DFT results

compound	space group	case	theory	remark	result
K4Au2PBi	Amm2	-1% uniaxial strain along [100]	DD-r2SCANH	-	calculated band-gap energy 1.79 eV
In5Ga2P5As2	Imm2	-	BEEF-vdW	doubtful: it includes the strain energy of another functional's geometry	E_form -0.24 eV per atom